We ran PBE on a neutral native iron interstitial in Fe (elemental iron) (I4/mmm) (32-atom cell) (remark: doubtful) and found that its displacement d_max of the most displaced host atom is 0.933 Å.

When a (11-20)-oriented GaBNSb surface (P3m1) (8.6 Å film) is calculated with PBEsol, the density of states within about 0.2 eV of the Fermi energy is 0.095 states/eV per atom.